Computed values

At the r²SCAN level, the (001) facet of Tb$_3$Pd$_3$Ga$_8$ (Immm, no. 71) (remark: on (001), with the saddle 0.01 eV below the gas) shows a r2SCAN E$_{act}$ for surface dissociation of H$_2$ (gas-phase initial state) of 0 eV.